First-principles data

AlNbO$_4$ in P2/c, Nb$_\text{Al}$[0] center, 48-atom cell by PBEsol+DMFT -> largest local d moment surviving at long times in the paramagnet 1.162 μB, highest instantaneous on-site magnetic moment of the d electrons 1.740 μB